Simulation summary

Within PBEsol ΔSCF on r2SCAN geometries, a gallium–antimony divacancy in gallium antimonide (charge 0, atom: Sb with 4 Ga at 2.62 to 2.69 Å, 4.4 Å from the defect) (remark: such values missed their lab check, which had only other elements; one k-point can split like atoms by about 0.3 eV) is found to have a core-level Sb 3d binding-energy shift (relative to the perfect crystal) of 0.20 eV.